Simulation summary

crystal	case	functional	remark	result
amorphous mixed oxide of indium, gallium and zinc in the atomic proportions 10:1:1	In atom (bonded to 5 O at 2.05 to 2.29 Å), defect-free quenched configuration #1	HSE06 on r2SCAN geometries	such values missed their lab check, which had only other elements; a learned potential made the glass	quadrupole coupling C_Q of ¹¹⁵In 204 MHz
amorphous mixed oxide of indium, gallium and zinc in the atomic proportions 3:1:1	In atom (bonded to 5 O; to 6 O without the defect; 2.23 Å from the defect) at an O vacancy (charge 0; the missing O was bonded to 3 In; nearest metals In at 1.7 Å, In at 1.8 Å, In at 2.2 Å, In at 3.2 Å and Ga at 3.6 Å)	HSE06 on r2SCAN geometries	such values missed their lab check, which had only other elements; a learned potential made the glass	quadrupole coupling C_Q of ¹¹⁵In -343 MHz
amorphous mixed oxide of indium, gallium and zinc in the atomic proportions 3:1:2	In atom (bonded to 5 O at 2.11 to 2.29 Å), defect-free quenched configuration #3	r2SCAN with semicore states	such values missed their lab check, which had only other elements; a learned potential made the glass	quadrupole coupling C_Q of ¹¹⁵In 173 MHz
amorphous In-Ga-Zn oxide (In:Ga:Zn = 1:2:1)	In atom (bonded to 5 O; to 6 O without the defect; 3.79 Å from the defect) at an O vacancy (charge 0; the missing O was bonded to 3 In and 1 Ga; nearest metals In at 1.3 Å, Ga at 2.0 Å, In at 2.4 Å, In at 2.5 Å and Zn at 3.1 Å)	LAK on r2SCAN geometries	such values missed their lab check, which had only other elements; a learned potential made the glass	quadrupole coupling C_Q of ¹¹⁵In -232 MHz
amorphous In-Zn mixed oxide with a molar In-to-Zn ratio of 1:1	In atom (bonded to 5 O at 2.07 to 2.29 Å), defect-free quenched configuration #4	LAK on r2SCAN geometries	such values missed their lab check, which had only other elements; a learned potential made the glass	quadrupole coupling C_Q of ¹¹⁵In -188 MHz
amorphous In-Zn mixed oxide with a molar In-to-Zn ratio of 5:1	In atom (bonded to 6 O; 3.99 Å from the defect) at an O vacancy holding one H (charge +1; as H on metal; the missing O was bonded to 4 In; nearest metals In at 2.2 Å, In at 2.3 Å, In at 2.5 Å, In at 2.7 Å and Zn at 2.9 Å)	LAK on r2SCAN geometries	such values missed their lab check, which had only other elements; a learned potential made the glass	quadrupole coupling C_Q of ¹¹⁵In -102 MHz
amorphous mixed oxide of indium, gallium and zinc in the atomic proportions 4:2:3	In atom (bonded to 6 O; 3.27 Å from the defect) at interstitial H (charge -1; as a hydroxyl; nearest metals Zn at 2.5 Å, In at 2.7 Å, In at 2.7 Å, In at 2.9 Å and Ga at 3.1 Å)	LAK on r2SCAN geometries	such values missed their lab check, which had only other elements; a learned potential made the glass; it may ionize in a larger cell; metals trap two of the electrons, and in HSE06 such forms are almost never as stable as charge +1	quadrupole coupling C_Q of ¹¹⁵In -215 MHz
low-density amorphous InGaZnO4 (5.24 g/cm³)	In atom (bonded to 5 O at 2.07 to 2.20 Å), defect-free quenched configuration #7	LAK on r2SCAN geometries	such values missed their lab check, which had only other elements; a learned potential made the glass	quadrupole coupling C_Q of ¹¹⁵In -85 MHz
amorphous In-Zn oxide (In:Zn = 1:2)	In atom (neighbours O at 2.07, 2.11, 2.12, 2.16 and 2.16 Å; nearest metal Zn at 2.99 Å; 2.58 Å from the defect) at interstitial H (charge +1; as a hydroxyl; nearest metals Zn at 2.5 Å, Zn at 2.6 Å, In at 2.6 Å, In at 2.6 Å and Zn at 2.8 Å)	r2SCAN	such values missed their lab check, which had only other elements; a learned potential made the glass	quadrupole coupling C_Q of ¹¹⁵In 285 MHz; field-gradient asymmetry η 0.20
amorphous mixed oxide of indium, gallium and zinc in the atomic proportions 5:1:3	In atom (bonded to 6 O; 2.74 Å from the defect) at interstitial H (charge -1; as a hydroxyl; nearest metals Zn at 2.3 Å, Zn at 2.6 Å, Zn at 2.6 Å, In at 2.7 Å and Ga at 3.0 Å)	LAK on r2SCAN geometries	such values missed their lab check, which had only other elements; a learned potential made the glass; it may ionize in a larger cell; metals trap two of the electrons, and in HSE06 such forms are almost never as stable as charge +1	quadrupole coupling C_Q of ¹¹⁵In -50 MHz
amorphous In-Zn mixed oxide with a molar In-to-Zn ratio of 1:3	In atom (bonded to 6 O; 3.74 Å from the defect) at interstitial H (charge -1; as H on metal; nearest metals Zn at 1.6 Å, Zn at 1.7 Å, In at 2.7 Å, Zn at 2.7 Å and In at 2.8 Å)	r2SCAN	such values missed their lab check, which had only other elements; a learned potential made the glass; usually not the lowest form at this charge; the sign means little, as η is near 1	quadrupole coupling C_Q of ¹¹⁵In 190 MHz; field-gradient asymmetry η 0.99
amorphous mixed oxide of indium, gallium and zinc in the atomic proportions 4:1:1	In atom (bonded to 6 O; 3.82 Å from the defect) at an O vacancy holding two H (charge 0; as two H on metals; the missing O was bonded to 2 In, 1 Ga and 1 Zn; nearest metals Ga at 2.0 Å, In at 2.4 Å, Zn at 2.4 Å, In at 2.5 Å and In at 3.2 Å)	r2SCAN	such values missed their lab check, which had only other elements; a learned potential made the glass	quadrupole coupling C_Q of ¹¹⁵In 145 MHz; field-gradient asymmetry η 0.44
amorphous mixed oxide of indium, gallium and zinc in the atomic proportions 2:1:1	In atom (bonded to 6 O; 3.62 Å from the defect) at an O vacancy holding one H (charge -1; as H on metal; the missing O was bonded to 2 In and 2 Zn; nearest metals Zn at 1.5 Å, In at 2.1 Å, In at 2.2 Å, Zn at 2.4 Å and In at 3.4 Å)	HSE06 on r2SCAN geometries	such values missed their lab check, which had only other elements; a learned potential made the glass; it may ionize in a larger cell; metals trap two of the electrons, and in HSE06 such forms are almost never as stable as charge +1	quadrupole coupling C_Q of ¹¹⁵In 220 MHz
amorphous In-Zn mixed oxide with a molar In-to-Zn ratio of 2:1	In atom (bonded to 5 O at 2.06 to 2.24 Å), defect-free quenched configuration #2	HSE06 on r2SCAN geometries	such values missed their lab check, which had only other elements; a learned potential made the glass	quadrupole coupling C_Q of ¹¹⁵In -86 MHz
amorphous In-Ga-Zn oxide (In:Ga:Zn = 2:1:2)	In atom (bonded to 6 O at 2.08 to 2.63 Å), defect-free, quenched sample 2	LAK on r2SCAN geometries	such values missed their lab check, which had only other elements; a learned potential made the glass	quadrupole coupling C_Q of ¹¹⁵In -129 MHz
amorphous In-Ga oxide (In:Ga = 1:1)	In atom (with a share of the trapped electrons; neighbours O at 2.06, 2.12, 2.12 and 2.42 Å; nearest metal In at 3.03 Å; 1.76 Å from the defect) at an O vacancy (charge 0; the missing O was bonded to 3 In; nearest metals In at 1.8 Å, In at 2.0 Å, In at 2.0 Å, Ga at 3.2 Å and In at 3.6 Å)	LAK on r2SCAN geometries	such values missed their lab check, which had only other elements; a learned potential made the glass	quadrupole coupling C_Q of ¹¹⁵In 278 MHz; field-gradient asymmetry η 0.39
amorphous In-Ga mixed oxide with a molar In-to-Ga ratio of 3:1	In atom (bonded to 5 O; 3.53 Å from the defect) at an O vacancy (charge +2; the missing O was bonded to 3 In and 1 Ga; nearest metals In at 2.2 Å, Ga at 2.3 Å, In at 2.3 Å, In at 2.8 Å and Ga at 3.1 Å)	LAK on r2SCAN geometries	such values missed their lab check, which had only other elements; a learned potential made the glass	quadrupole coupling C_Q of ¹¹⁵In -335 MHz
amorphous In2O3 (a-In2O3)	In atom (bonded to 6 O at 2.13 to 2.29 Å), defect-free quenched configuration #2	HSE06 on r2SCAN geometries	such values missed their lab check, which had only other elements; a learned potential made the glass	quadrupole coupling C_Q of ¹¹⁵In -213 MHz
amorphous In-Ga mixed oxide with a molar In-to-Ga ratio of 1:5	In atom (bonded to 6 O at 2.04 to 2.32 Å), defect-free quenched configuration #2	r2SCAN with semicore states	such values missed their lab check, which had only other elements; a learned potential made the glass	quadrupole coupling C_Q of ¹¹⁵In 213 MHz
amorphous In-Ga-Zn oxide (In:Ga:Zn = 2:2:1)	In atom (with a share of the trapped electrons; neighbours O at 2.15, 2.17 and 2.36 Å; nearest metal Ga at 2.69 Å; 3.96 Å from the defect) at interstitial H (charge -1; as a hydroxyl; nearest metals Zn at 2.5 Å, Ga at 2.5 Å, In at 2.7 Å, Ga at 2.8 Å and Ga at 2.8 Å)	HSE06 on r2SCAN geometries	such values missed their lab check, which had only other elements; a learned potential made the glass; metals trap two of the electrons, and in HSE06 such forms are almost never as stable as charge +1; the sign means little, as η is near 1	quadrupole coupling C_Q of ¹¹⁵In 384 MHz; field-gradient asymmetry η 0.92
amorphous mixed oxide of indium, gallium and zinc in the atomic proportions 5:1:6	In atom (bonded to 5 O; 3.39 Å from the defect) at interstitial H (charge +1; as a hydroxyl; nearest metals Zn at 2.4 Å, Zn at 2.5 Å, In at 2.5 Å, Zn at 2.5 Å and Ga at 2.6 Å)	HSE06 on r2SCAN geometries	such values missed their lab check, which had only other elements; a learned potential made the glass	quadrupole coupling C_Q of ¹¹⁵In -316 MHz
amorphous mixed oxide of indium, gallium and zinc in the atomic proportions 1:3:2	In atom (bonded to 5 O; to 6 O without the defect; 2.59 Å from the defect) at an O vacancy (charge 0; the missing O was bonded to 3 In and 1 Ga; nearest metals Ga at 1.7 Å, In at 2.2 Å, In at 2.5 Å, In at 2.6 Å and Zn at 3.1 Å)	HSE06 on r2SCAN geometries	such values missed their lab check, which had only other elements; a learned potential made the glass; the sign means little, as η is near 1	quadrupole coupling C_Q of ¹¹⁵In -76 MHz
amorphous mixed oxide of indium, gallium and zinc in the atomic proportions 3:2:1	In atom (neighbours O at 2.08, 2.16, 2.18, 2.18 and 2.28 Å; H at 1.94 Å; nearest metal Ga at 3.09 Å; 1.94 Å from the defect) at an O vacancy holding one H (charge -1; as H on metal; the missing O was bonded to 3 In and 1 Ga; nearest metals Ga at 2.0 Å, In at 2.3 Å, In at 2.3 Å, In at 2.8 Å and Zn at 3.5 Å)	LAK on r2SCAN geometries	such values missed their lab check, which had only other elements; a learned potential made the glass; it may ionize in a larger cell; metals trap two of the electrons, and in HSE06 such forms are almost never as stable as charge +1; includes a lasting rearrangement of the glass	quadrupole coupling C_Q of ¹¹⁵In 158 MHz; field-gradient asymmetry η 0.57
amorphous In-Zn mixed oxide with a molar In-to-Zn ratio of 1:5	In atom (bonded to 5 O; 3.93 Å from the defect) at an O vacancy holding one H (charge -1; as H on metal; the missing O was bonded to 1 In and 3 Zn; nearest metals Zn at 1.8 Å, Zn at 2.2 Å, In at 2.3 Å, Zn at 2.5 Å and Zn at 3.1 Å)	LAK on r2SCAN geometries	such values missed their lab check, which had only other elements; a learned potential made the glass; it may ionize in a larger cell; metals trap two of the electrons, and in HSE06 such forms are almost never as stable as charge +1	quadrupole coupling C_Q of ¹¹⁵In 223 MHz